the CH(SiCl)CHCHCHCH ring adsorbed on Si/Ti-terminated Ti5Si3(0001) was studied in rev-vdW-DF2 (remark: the program warned about an electronic state; some starts fell apart, so it may be short-lived), where its d(Cl_ads–Ti_surf), shortest equals 2.62 Å, its d(Si_ads–Ti_surf), shortest equals 2.41 Å, its shortest bond from adsorbate Si to surface Si equals 2.53 Å, its d(C_ads–Ti_surf), shortest equals 2.05 Å, its d(C_ads–Si_surf), shortest equals 2.11 Å and its Cl–Si bond length in the adsorbate equals 2.31 Å.